Simulation summary

Q: What does DFT (LDA) give for monoclinic SnGe3SSe3 in Pm (ε_[010] = +1.2%, uniaxial)?
A: The atomic volume is 21.8 Å^3/atom.

Q: What does DFT-PBE give for orthorhombic BiPbMnBa in Imm2 (ε_[001] = +1.2%, uniaxial)?
A: The DOS near EF (about ±0.2 eV) is 0.623 states/eV per atom, the DOS spin polarization near EF is -0.94 %, the largest atomic spin magnetic moment is 3.832 μB, the ΔE vs. the undeformed cell is 0.189 meV/atom and the applied uniaxial stress (σ > 0 for tension) is 0.212 GPa.